{"formula": "Nb3Te2Br4", "sg": "P-1", "xc": "r²SCAN+D4", "crystallographic density Dx [g/cm^3]": 5.82, "energy relative to competing phases [meV/atom]": 141}
{"formula": "RhBi₃ intermetallic", "sg": "Pnma", "xc": "rev-vdW-DF2", "ΔEf [eV/atom]": -0.12}
{"formula": "Zr₃Fe₅Al intermetallic", "sg": "P6₃/mmc", "xc": "r2SCAN", "ΔEf [eV/atom]": -0.27}
{"formula": "KTl3(SeO3)2", "sg": "C2/m", "xc": "HSE06", "magnetization M [μ_B/atom]": 0.00}
{"formula": "Li₃CuMgBeAl₄Se₂S₈", "sg": "P1", "xc": "HSE06", "calculated min. direct gap [eV]": 4.08, "calculated band gap including spin-orbit coupling [eV]": 4.07}
{"formula": "Nd₃Si₆N₁₁", "sg": "P4̄2₁m", "xc": "r2SCAN", "volume per atom [Å3/atom]": 12.6}
{"formula": "Na2Mo2O7", "sg": "C2/m", "case": "(110) surface", "xc": "PBEsol", "E_surf [J/m2]": 0.21}
{"formula": "CsTa34S4", "sg": "P4/mmm", "xc": "r2SCAN", "mean specific surface energy of the Wulff polyhedron [J/m2]": 0.62, "proportion of the equilibrium particle surface occupied by the dominant facet type [%]": 81, "particle flatness (Wulff model)": 7.69, "elongation of the equilibrium morphology": 1, "Wulff crystal sphericity": 0.50, "formation energy E_f of 5 nm NPs [eV/atom]": -0.063}
{"formula": "HfTi₂ intermetallic", "sg": "P6/mmm", "case": "(112̄1)-oriented surface", "xc": "r2SCAN", "work function [eV]": 3.45}
{"formula": "iridium monoboride (IrB)", "sg": "P6̄m2", "case": "(112̄1)-oriented surface", "xc": "r2SCAN", "E_surf [J/m2]": 1.93}
{"formula": "WFeSi (tungsten iron silicide)", "sg": "Pnma", "xc": "r2SCAN", "incompressibility [GPa]": 229}
{"formula": "dicopper oxide (Cu₂O)", "sg": "C2/m", "experiment": "Cu2O (cubic, Pn-3m): density 6 g/cm³ (298 K)", "xc": "r²SCAN+U+rVV10", "crystallographic density Dx [g/cm^3]": 6.23}